Computed values

With DFT-PBEsol, we obtain for La₅Ga₂ (C2/c, no. 15) a lowest q = 0 optical phonon frequency ν_opt (minus sign if imaginary) of 17.11 cm^-1.

With DFT-PBEsol, we obtain for CoPt (P4/nmm) a lowest q = 0 optical phonon frequency ν_opt (minus sign if imaginary) of 90.56 cm^-1.

Calculations on CoPt₄Ni (P4/mmm, no. 123) with PET-OMat-S (machine-learned potential) yield a lowest q = 0 optical phonon frequency ν_opt (minus sign if imaginary) of 60.53 cm^-1.

With MEAM (force field), we obtain for Mn3Ni (P63/mmc) a lowest q = 0 optical phonon frequency ν_opt (minus sign if imaginary) of 116.9 cm^-1.

With PET-OMat-S (machine-learned potential), we obtain for La₃As₂S (Immm, no. 71) a lowest q = 0 optical phonon frequency ν_opt (minus sign if imaginary) of 90.08 cm^-1.

With DFT-PBEsol, we obtain for Pd₃Ag₂Sn (P2/m, no. 10) a lowest q = 0 optical phonon frequency ν_opt (minus sign if imaginary) of 42.80 cm^-1.

Calculations on Al5PAsSb3 (Imm2) with DFT-PBEsol yield a lowest q = 0 optical phonon frequency ν_opt (minus sign if imaginary) of 52.04 cm^-1.

With DFT-PBEsol, we obtain for Ti₃MoIr₂ (Cmmm, no. 65) a lowest q = 0 optical phonon frequency ν_opt (minus sign if imaginary) of 112.2 cm^-1.

Calculations on La₄PdAg₃ (P4/mmm, no. 123) with DFT-PBEsol yield a lowest q = 0 optical phonon frequency ν_opt (minus sign if imaginary) of 27.62 cm^-1.

Calculations on Cs₂HOCl (P2₁/m, no. 11) with DFT-PBEsol yield a lowest q = 0 optical phonon frequency ν_opt (minus sign if imaginary) of 26.02 cm^-1.

Calculations on CuNb₂Se₆ (C2/m, no. 12) with rVV10 yield a lowest q = 0 optical phonon frequency ν_opt (minus sign if imaginary) of 56.53 cm^-1.

With DFT-PBEsol, we obtain for Ag2AlTe3 (Cc) a lowest q = 0 optical phonon frequency ν_opt (minus sign if imaginary) of 28.73 cm^-1.

Calculations on Ca2BiF (P4/nmm) with DFT-PBEsol yield a lowest q = 0 optical phonon frequency ν_opt (minus sign if imaginary) of 46.58 cm^-1.

With rVV10, we obtain for PtSnNb₂S₈ (Pm, no. 6) a lowest q = 0 optical phonon frequency ν_opt (minus sign if imaginary) of 59.26 cm^-1.

With PET-OMat-S (machine-learned potential), we obtain for ScAg₈ (I4/mmm, no. 139) a lowest q = 0 optical phonon frequency ν_opt (minus sign if imaginary) of 80.20 cm^-1.

With PET-OMAD-S (machine-learned potential), we obtain for CaZn₂AlSi (I-4m2, no. 119) a lowest q = 0 optical phonon frequency ν_opt (minus sign if imaginary) of 92.48 cm^-1.